r²SCAN+U predicts that InMoO₄ (No. 65) (at 600 kelvin) has a median group velocity of heat-carrying phonons along the direction of lowest thermal conductivity of 2.7 km/s and a κ-weighted median phonon lifetime for transport along the least conductive direction of 2.5 ps. r²SCAN+rVV10 gives PtSnF₆ (No. 12) (at 300 kelvin) a frequency below which phonons contribute 50% of κ_L of 41 1/cm and a frequency below which phonons contribute 90% of κ_L of 178 1/cm.